First-principles data

HSE06@PBE gives an atomically thin sheet of Ga2SeS (+3% equibiaxial in-plane strain) an E_vac − E_CBM of 4.15 eV.

GGA-PBE gives NbC (P-6m2) a near-Fermi-level density of states (DOS, window half-width ≈ 0.2 eV) of 0.796 states/eV per atom.